Simulation summary

NiRu2Sc3 (space group P4/mmm), (110) face, 9.0 Å film by WC → electron work function 3.68 eV
BGaInP3 (space group Cm) by MS1 → me* 0.37 m₀
ordered GeHf0.5Ti0.5O3 (space group R3m) by LAK → calculated largest eigenvalue gap in the neighborhood of the Fermi level 2.523 eV, calculated electronic gap between occupied and empty levels 2.523 eV
low cristobalite (O2Si), Be substituting for Si (BeSi), 1 in 8 by HSE06 → energy of substitution 7.11 eV
PdZrAs2 (space group P4/nmm) by PET-OMAD-S (machine-learned potential) → formation energy from the elements -0.81 eV atom⁻¹
Hf6PtSe2 (space group P-62m), (10-10) surface, 6.4 Å film by HISS (remark: doubtful: it includes the strain energy of another functional's geometry) → surface formation energy 1.29 J/m^2
ordered Hg0.2Zn0.1Cd0.7S0.4Se0.6 (space group Cm) by r2SCAN → V/N 27.0 Å^3/atom
AgAl4Cu2 (space group I4mm), (100) face, 6.9 Å film by HSE06 → calculated bandgap energy 0.00 eV
CaLa2Ni2 (space group Cmmm), (100) face, 6.2 Å film by N12 → calculated bandgap energy 0.00 eV
Co4PtAl5 (space group P4/mmm), neutral Co vacancy (site 2 of 2), 40-atom cell, from the pure elements by r2SCAN → formation energy 1.32 eV
B12NiTa17 (space group Amm2) by r2SCAN → mean density of states in a window of roughly ±0.4 eV centred on EF 0.344 states/eV per atom
AsBa2 (space group I4/mmm), (100) face, 12.3 Å film by optB88-vdW (remark: doubtful: it includes the strain energy of another functional's geometry) → surface formation energy 0.47 J/m^2